r2SCAN+D4 predicts that BaAlGaB2O7 (R3) (+2.4% uniaxial strain along [11-20]) has a volume of 15 Å³/atom.

GGA-PBEsol predicts that In4AuPd (P4/mmm) has a lowest optical phonon at the zone centre (negative if imaginary) of 66.54 cm⁻¹, a resistivity from phonons at 300 K (in the basal plane) of 6.617 μΩ cm, a resistivity from phonons at 300 K (along c) of 7.202 μΩ cm, an electron-phonon coupling constant λ of 0.335 and an electrons' mean free path at 300 K of 16.46 nm.